When Fe3PtNi2 (Cmmm) (+1.2% shear strain between [001] and [100]) is calculated with GGA-PBEsol, the nearest-neighbor distance averaged over all atoms is 2.491 Å, the distance from iron to the closest atom in its first coordination shell is 2.456 Å and the longest Fe–neighbour distance in the first coordination sphere is 2.587 Å.
We ran GGA-PBEsol on F$_6$PdSn (No. 166) (at the lattice parameters of PdPbF$_6$) and found that its nearest-neighbor distance averaged over all atoms is 2.019 Å and its average nearest-neighbor distance at the 12-coordinate Sn site is 2.708 Å.
When Zr3AlO (Cmcm) (+1.5% biaxial strain in the (001) plane, other dimensions held) is calculated with r²SCAN, the nearest-neighbor distance averaged over all atoms is 2.425 Å, the distance from aluminum to the closest atom in its first coordination shell is 2.854 Å and the longest Al–neighbour distance in the first coordination sphere is 2.945 Å.
We ran r²SCAN on ordered InAs$_{0.375}$Sb$_{0.625}$ (No. 21) (ε = -2.4% along [100], all other strain components zero) and found that its nearest-neighbor distance averaged over all atoms is 2.917 Å, its distance from arsenic to the closest atom in its first coordination shell is 2.802 Å and its longest As–neighbour distance in the first coordination sphere is 3.139 Å.
When Sr4Ca2SnGeSe8 (C2/m) (+1.2% shear strain between [001] and [010]) is calculated with r²SCAN, the nearest-neighbor distance averaged over all atoms is 2.999 Å, the distance from tin to the closest atom in its first coordination shell is 3.011 Å and the longest Sn–neighbour distance in the first coordination sphere is 3.047 Å.
We ran r²SCAN on W2AlC (P63/mmc) (+1.12% shear strain between [11-20] and [0001]) and found that its nearest-neighbor distance averaged over all atoms is 2.279 Å, its distance from aluminum to the closest atom in its first coordination shell is 2.757 Å and its longest Al–neighbour distance in the first coordination sphere is 2.982 Å.
When Co$_3$Ni$_2$Y (No. 191) (120° spin structure) is calculated with GGA-PBEsol, the nearest-neighbor distance averaged over all atoms is 2.459 Å.
We ran GGA-PBEsol on HgGeTe (Pmn21) (on the lattice of HgGeSe) and found that its nearest-neighbor distance averaged over all atoms is 2.797 Å and its average nearest-neighbor distance at the 3-coordinate Te site is 2.785 Å.
When CPV$_3$ (No. 63) (under biaxial strain of +1% in the (001) plane, other dimensions fixed) is calculated with r²SCAN, the nearest-neighbor distance averaged over all atoms is 2.095 Å, the distance from vanadium to the closest atom in its first coordination shell is 1.976 Å and the longest V–neighbour distance in the first coordination sphere is 2.086 Å.
We ran r²SCAN on a 2D slab of MoTe$_2$ (under an in-plane biaxial strain of +1.6%) and found that its nearest-neighbor distance averaged over all atoms is 2.747 Å, its vertical height h between the lowest and highest atoms is 4.062 Å, its distance from tellurium to the closest atom in its first coordination shell is 2.701 Å and its longest Te–neighbour distance in the first coordination sphere is 2.863 Å.
We ran r²SCAN on epsilon-NTi$_2$ (No. 136) (+3% shear deformation between [110] and [001]) and found that its nearest-neighbor distance averaged over all atoms is 2.060 Å, its distance from nitrogen to the closest atom in its first coordination shell is 2.048 Å and its longest N–neighbour distance in the first coordination sphere is 2.096 Å.
We ran r²SCAN+rVV10 on PtS$_{10}$Ti$_4$ (No. 12) (at the lattice parameters of Sn$_4$PtS$_{10}$) and found that its nearest-neighbor distance averaged over all atoms is 2.424 Å and its average nearest-neighbor distance at the 6-coordinate Ti site is 2.481 Å.